When the vacancy-vacancy pair (V(B)–V(N)) in c-BN (charge +2, spin 1, about C3v symmetry, nucleus: B with 4 N at 1.52 to 1.58 Å, 1.52 Å from the atom with the most spin, mean of 6 alike) is calculated with DD-PBE0 on HSE06 geometries, the isotropic ¹¹B hyperfine coupling constant is -7.23 MHz, the axial part b of the boron-11 hyperfine tensor (where A∥ = a + 2b) is 1.49 MHz and the net unpaired spin inside the atomic Voronoi polyhedron is -0.001 electrons.